Relaxed structures from a DFT study of CH3CH2CH2CH2 adsorbed on Rh(100)

They can include metastable forms and reference structures, such as a clean host or a free molecule. Learned potentials proposed many of the starting structures, and made any amorphous part.

A slab (C4H9Rh80), relaxed in rev-vdW-DF2 with the first 48 atoms held:
93
Lattice="10.7803 0 0 0 10.7803 0 0 0 25" pbc="T T F"
Rh 0 0 6
Rh 2.695 0 6
Rh 5.39 0 6
Rh 8.085 0 6
Rh 0 2.695 6
Rh 2.695 2.695 6
Rh 5.39 2.695 6
Rh 8.085 2.695 6
Rh 0 5.39 6
Rh 2.695 5.39 6
Rh 5.39 5.39 6
Rh 8.085 5.39 6
Rh 0 8.085 6
Rh 2.695 8.085 6
Rh 5.39 8.085 6
Rh 8.085 8.085 6
Rh 1.347 1.347 7.906
Rh 4.043 1.347 7.906
Rh 6.738 1.347 7.906
Rh 9.433 1.347 7.906
Rh 1.347 4.043 7.906
Rh 4.043 4.043 7.906
Rh 6.738 4.043 7.906
Rh 9.433 4.043 7.906
Rh 1.347 6.738 7.906
Rh 4.043 6.738 7.906
Rh 6.738 6.738 7.906
Rh 9.433 6.738 7.906
Rh 1.347 9.433 7.906
Rh 4.043 9.433 7.906
Rh 6.738 9.433 7.906
Rh 9.433 9.433 7.906
Rh 0 0 9.811
Rh 2.695 0 9.811
Rh 5.39 0 9.811
Rh 8.085 0 9.811
Rh 0 2.695 9.811
Rh 2.695 2.695 9.811
Rh 5.39 2.695 9.811
Rh 8.085 2.695 9.811
Rh 0 5.39 9.811
Rh 2.695 5.39 9.811
Rh 5.39 5.39 9.811
Rh 8.085 5.39 9.811
Rh 0 8.085 9.811
Rh 2.695 8.085 9.811
Rh 5.39 8.085 9.811
Rh 8.085 8.085 9.811
Rh 4.042 1.348 11.732
Rh 6.741 1.347 11.728
Rh 9.432 1.35 11.73
Rh 1.347 1.35 11.733
Rh 1.349 4.047 11.735
Rh 4.043 4.045 11.734
Rh 6.741 4.041 11.726
Rh 9.434 4.042 11.729
Rh 1.349 6.739 11.743
Rh 4.045 6.737 11.747
Rh 6.736 6.74 11.733
Rh 9.434 6.739 11.732
Rh 1.343 9.436 11.737
Rh 4.041 9.431 11.743
Rh 6.733 9.429 11.737
Rh 9.43 9.434 11.733
Rh 5.412 5.373 13.548
Rh 2.695 0.01 13.554
Rh 5.397 0.011 13.552
Rh 8.084 0 13.556
Rh 10.771 0.007 13.552
Rh 0.001 2.696 13.557
Rh 2.697 2.698 13.555
Rh 5.39 2.692 13.553
Rh 8.085 2.696 13.557
Rh 2.687 5.385 13.572
Rh 8.089 5.391 13.553
Rh 10.771 5.387 13.554
Rh 2.691 8.104 13.609
Rh 5.397 8.088 13.582
Rh 8.088 8.084 13.556
Rh 10.776 8.085 13.554
H 3.233 5.694 15.65
H 4.853 7.746 15.716
C 2.754 8.36 15.684
H 2.809 9.453 15.843
H 1.777 8.001 16.051
H 5.666 5.407 16.177
C 3.915 7.631 16.333
C 3.663 6.15 16.586
C 4.906 5.368 16.983
H 4.678 4.309 17.171
H 2.865 6.04 17.341
H 4.176 8.128 17.289
H 5.37 5.789 17.89

A slab (C4H9Rh80), relaxed in rev-vdW-DF2 with the first 48 atoms held:
93
Lattice="10.7803 0 0 0 10.7803 0 0 0 25" pbc="T T F"
Rh 0 0 6
Rh 2.695 0 6
Rh 5.39 0 6
Rh 8.085 0 6
Rh 0 2.695 6
Rh 2.695 2.695 6
Rh 5.39 2.695 6
Rh 8.085 2.695 6
Rh 0 5.39 6
Rh 2.695 5.39 6
Rh 5.39 5.39 6
Rh 8.085 5.39 6
Rh 0 8.085 6
Rh 2.695 8.085 6
Rh 5.39 8.085 6
Rh 8.085 8.085 6
Rh 1.347 1.347 7.906
Rh 4.043 1.347 7.906
Rh 6.738 1.347 7.906
Rh 9.433 1.347 7.906
Rh 1.347 4.043 7.906
Rh 4.043 4.043 7.906
Rh 6.738 4.043 7.906
Rh 9.433 4.043 7.906
Rh 1.347 6.738 7.906
Rh 4.043 6.738 7.906
Rh 6.738 6.738 7.906
Rh 9.433 6.738 7.906
Rh 1.347 9.433 7.906
Rh 4.043 9.433 7.906
Rh 6.738 9.433 7.906
Rh 9.433 9.433 7.906
Rh 0 0 9.811
Rh 2.695 0 9.811
Rh 5.39 0 9.811
Rh 8.085 0 9.811
Rh 0 2.695 9.811
Rh 2.695 2.695 9.811
Rh 5.39 2.695 9.811
Rh 8.085 2.695 9.811
Rh 0 5.39 9.811
Rh 2.695 5.39 9.811
Rh 5.39 5.39 9.811
Rh 8.085 5.39 9.811
Rh 0 8.085 9.811
Rh 2.695 8.085 9.811
Rh 5.39 8.085 9.811
Rh 8.085 8.085 9.811
Rh 1.345 1.344 11.74
Rh 4.035 1.342 11.736
Rh 6.734 1.348 11.73
Rh 9.428 1.351 11.732
Rh 1.345 4.04 11.737
Rh 4.045 4.039 11.729
Rh 6.739 4.042 11.731
Rh 9.434 4.045 11.738
Rh 1.343 6.741 11.74
Rh 4.044 6.733 11.724
Rh 6.741 6.732 11.727
Rh 9.443 6.747 11.747
Rh 1.352 9.429 11.739
Rh 4.045 9.431 11.728
Rh 6.737 9.431 11.728
Rh 9.43 9.434 11.736
Rh 8.075 0.004 13.547
Rh 2.723 8.065 13.542
Rh 8.066 8.081 13.548
Rh 2.712 0.003 13.577
Rh 2.7 2.703 13.554
Rh 5.39 2.692 13.556
Rh 8.082 2.696 13.556
Rh 10.779 2.682 13.562
Rh 0.003 5.38 13.56
Rh 2.698 5.385 13.554
Rh 5.391 5.389 13.555
Rh 8.085 5.389 13.557
Rh 0.006 8.071 13.622
Rh 5.392 8.084 13.551
Rh 5.396 10.778 13.555
Rh 10.771 10.762 13.597
H 0.138 8.671 15.474
C 0.101 9.822 15.459
H 2.231 10.342 15.586
H 0.681 1.625 15.983
H 9.925 10.063 15.952
C 1.298 10.354 16.233
H 3.121 1.714 16.511
C 1.094 0.983 16.788
H 1.568 9.659 17.054
C 2.38 1.603 17.322
H 0.323 0.945 17.577
H 2.196 2.601 17.745
H 2.835 0.978 18.107

A slab (C4H9Rh80), relaxed in rev-vdW-DF2 with the first 48 atoms held:
93
Lattice="10.7803 0 0 0 10.7803 0 0 0 25" pbc="T T F"
Rh 0 0 6
Rh 2.695 0 6
Rh 5.39 0 6
Rh 8.085 0 6
Rh 0 2.695 6
Rh 2.695 2.695 6
Rh 5.39 2.695 6
Rh 8.085 2.695 6
Rh 0 5.39 6
Rh 2.695 5.39 6
Rh 5.39 5.39 6
Rh 8.085 5.39 6
Rh 0 8.085 6
Rh 2.695 8.085 6
Rh 5.39 8.085 6
Rh 8.085 8.085 6
Rh 1.347 1.347 7.906
Rh 4.043 1.347 7.906
Rh 6.738 1.347 7.906
Rh 9.433 1.347 7.906
Rh 1.347 4.043 7.906
Rh 4.043 4.043 7.906
Rh 6.738 4.043 7.906
Rh 9.433 4.043 7.906
Rh 1.347 6.738 7.906
Rh 4.043 6.738 7.906
Rh 6.738 6.738 7.906
Rh 9.433 6.738 7.906
Rh 1.347 9.433 7.906
Rh 4.043 9.433 7.906
Rh 6.738 9.433 7.906
Rh 9.433 9.433 7.906
Rh 0 0 9.811
Rh 2.695 0 9.811
Rh 5.39 0 9.811
Rh 8.085 0 9.811
Rh 0 2.695 9.811
Rh 2.695 2.695 9.811
Rh 5.39 2.695 9.811
Rh 8.085 2.695 9.811
Rh 0 5.39 9.811
Rh 2.695 5.39 9.811
Rh 5.39 5.39 9.811
Rh 8.085 5.39 9.811
Rh 0 8.085 9.811
Rh 2.695 8.085 9.811
Rh 5.39 8.085 9.811
Rh 8.085 8.085 9.811
Rh 4.042 1.347 11.743
Rh 6.733 1.344 11.737
Rh 9.43 1.349 11.732
Rh 1.344 1.351 11.737
Rh 1.347 4.045 11.733
Rh 4.042 4.044 11.732
Rh 6.741 4.042 11.727
Rh 9.432 4.045 11.73
Rh 1.349 6.742 11.736
Rh 4.043 6.74 11.734
Rh 6.741 6.737 11.726
Rh 9.434 6.737 11.729
Rh 1.349 9.434 11.742
Rh 4.045 9.432 11.747
Rh 6.736 9.436 11.733
Rh 9.434 9.434 11.732
Rh 5.412 8.068 13.548
Rh 2.692 0.021 13.608
Rh 5.398 0.004 13.585
Rh 8.089 -0.001 13.556
Rh 10.776 0 13.554
Rh 2.695 2.706 13.555
Rh 5.398 2.707 13.551
Rh 8.084 2.695 13.556
Rh 10.771 2.702 13.552
Rh 0.001 5.392 13.557
Rh 2.697 5.394 13.556
Rh 5.39 5.387 13.553
Rh 8.085 5.391 13.557
Rh 2.689 8.082 13.572
Rh 8.089 8.087 13.553
Rh 10.772 8.082 13.555
C 2.77 0.311 15.677
H 3.287 8.435 15.677
H 4.883 10.508 15.682
H 2.805 1.407 15.827
H 1.805 10.716 16.058
H 5.732 8.191 16.162
C 3.952 10.39 16.316
C 3.726 8.91 16.596
C 4.989 8.154 16.984
H 4.782 7.096 17.193
H 4.228 0.127 17.258
H 2.947 8.803 17.371
H 5.465 8.597 17.873

A slab (C4H9Rh80), relaxed in rev-vdW-DF2 with the first 48 atoms held:
93
Lattice="10.7803 0 0 0 10.7803 0 0 0 25" pbc="T T F"
Rh 0 0 6
Rh 2.695 0 6
Rh 5.39 0 6
Rh 8.085 0 6
Rh 0 2.695 6
Rh 2.695 2.695 6
Rh 5.39 2.695 6
Rh 8.085 2.695 6
Rh 0 5.39 6
Rh 2.695 5.39 6
Rh 5.39 5.39 6
Rh 8.085 5.39 6
Rh 0 8.085 6
Rh 2.695 8.085 6
Rh 5.39 8.085 6
Rh 8.085 8.085 6
Rh 1.347 1.347 7.906
Rh 4.043 1.347 7.906
Rh 6.738 1.347 7.906
Rh 9.433 1.347 7.906
Rh 1.347 4.043 7.906
Rh 4.043 4.043 7.906
Rh 6.738 4.043 7.906
Rh 9.433 4.043 7.906
Rh 1.347 6.738 7.906
Rh 4.043 6.738 7.906
Rh 6.738 6.738 7.906
Rh 9.433 6.738 7.906
Rh 1.347 9.433 7.906
Rh 4.043 9.433 7.906
Rh 6.738 9.433 7.906
Rh 9.433 9.433 7.906
Rh 0 0 9.811
Rh 2.695 0 9.811
Rh 5.39 0 9.811
Rh 8.085 0 9.811
Rh 0 2.695 9.811
Rh 2.695 2.695 9.811
Rh 5.39 2.695 9.811
Rh 8.085 2.695 9.811
Rh 0 5.39 9.811
Rh 2.695 5.39 9.811
Rh 5.39 5.39 9.811
Rh 8.085 5.39 9.811
Rh 0 8.085 9.811
Rh 2.695 8.085 9.811
Rh 5.39 8.085 9.811
Rh 8.085 8.085 9.811
Rh 1.356 1.338 11.743
Rh 4.045 1.346 11.739
Rh 6.738 1.348 11.734
Rh 9.433 1.346 11.737
Rh 1.341 4.039 11.726
Rh 4.042 4.043 11.728
Rh 6.739 4.044 11.729
Rh 9.431 4.042 11.731
Rh 1.345 6.738 11.723
Rh 4.042 6.737 11.731
Rh 6.733 6.744 11.734
Rh 9.429 6.735 11.728
Rh 1.352 9.439 11.74
Rh 4.04 9.428 11.742
Rh 6.733 9.437 11.737
Rh 9.43 9.436 11.736
Rh 2.69 2.715 13.546
Rh 5.394 2.705 13.547
Rh 2.693 5.384 13.549
Rh 2.675 0.004 13.626
Rh 8.071 0 13.559
Rh 8.085 2.696 13.556
Rh 10.778 2.696 13.557
Rh 0 5.39 13.555
Rh 5.387 5.382 13.554
Rh 8.082 5.39 13.556
Rh 2.666 8.053 13.552
Rh 5.41 8.064 13.578
Rh 8.093 8.085 13.553
Rh 10.772 8.083 13.552
Rh 5.375 10.777 13.619
Rh 10.772 10.778 13.558
C 4.326 10.642 15.431
H 3.187 0.057 15.474
H 5.219 8.61 15.522
H 2.71 8.409 15.777
H 4.722 0.755 15.943
C 4.62 9.338 16.166
H 4.258 6.582 16.563
C 3.394 8.572 16.652
H 5.316 9.535 17.001
C 3.731 7.228 17.284
H 2.818 9.208 17.349
H 2.821 6.7 17.604
H 4.379 7.354 18.165

A slab (C4H9Rh80), relaxed in rev-vdW-DF2 with the first 48 atoms held:
93
Lattice="10.7803 0 0 0 10.7803 0 0 0 25" pbc="T T F"
Rh 0 0 6
Rh 2.695 0 6
Rh 5.39 0 6
Rh 8.085 0 6
Rh 0 2.695 6
Rh 2.695 2.695 6
Rh 5.39 2.695 6
Rh 8.085 2.695 6
Rh 0 5.39 6
Rh 2.695 5.39 6
Rh 5.39 5.39 6
Rh 8.085 5.39 6
Rh 0 8.085 6
Rh 2.695 8.085 6
Rh 5.39 8.085 6
Rh 8.085 8.085 6
Rh 1.347 1.347 7.906
Rh 4.043 1.347 7.906
Rh 6.738 1.347 7.906
Rh 9.433 1.347 7.906
Rh 1.347 4.043 7.906
Rh 4.043 4.043 7.906
Rh 6.738 4.043 7.906
Rh 9.433 4.043 7.906
Rh 1.347 6.738 7.906
Rh 4.043 6.738 7.906
Rh 6.738 6.738 7.906
Rh 9.433 6.738 7.906
Rh 1.347 9.433 7.906
Rh 4.043 9.433 7.906
Rh 6.738 9.433 7.906
Rh 9.433 9.433 7.906
Rh 0 0 9.811
Rh 2.695 0 9.811
Rh 5.39 0 9.811
Rh 8.085 0 9.811
Rh 0 2.695 9.811
Rh 2.695 2.695 9.811
Rh 5.39 2.695 9.811
Rh 8.085 2.695 9.811
Rh 0 5.39 9.811
Rh 2.695 5.39 9.811
Rh 5.39 5.39 9.811
Rh 8.085 5.39 9.811
Rh 0 8.085 9.811
Rh 2.695 8.085 9.811
Rh 5.39 8.085 9.811
Rh 8.085 8.085 9.811
Rh 1.35 1.348 11.733
Rh 4.047 1.346 11.735
Rh 6.74 1.345 11.746
Rh 9.435 1.352 11.739
Rh 1.35 4.046 11.728
Rh 4.043 4.043 11.73
Rh 6.739 4.042 11.733
Rh 9.433 4.045 11.733
Rh 1.349 6.737 11.73
Rh 4.042 6.737 11.73
Rh 6.739 6.74 11.732
Rh 9.434 6.74 11.733
Rh 1.348 9.433 11.733
Rh 4.045 9.433 11.734
Rh 6.737 9.431 11.742
Rh 9.431 9.434 11.743
Rh 5.384 8.071 13.549
Rh 0.009 -0.001 13.555
Rh 2.696 0 13.553
Rh 5.38 0.001 13.573
Rh 8.104 0.01 13.614
Rh 0.01 2.707 13.55
Rh 2.696 2.694 13.556
Rh 5.384 2.707 13.556
Rh 8.085 2.704 13.556
Rh 0 5.391 13.556
Rh 2.696 5.39 13.557
Rh 5.393 5.39 13.555
Rh 8.085 5.395 13.557
Rh 0.005 8.078 13.554
Rh 2.695 8.087 13.556
Rh 8.085 8.085 13.563
H 5.59 10.447 15.597
C 8.436 0.201 15.674
H 9.492 10.675 15.81
H 8.373 1.279 15.902
H 7.566 9.084 16.25
H 6.272 1.974 16.352
C 7.518 10.147 16.553
C 6.059 10.594 16.617
C 5.837 1.253 17.064
H 4.764 1.48 17.141
H 5.495 9.9 17.262
H 7.929 10.184 17.585
H 6.296 1.433 18.049
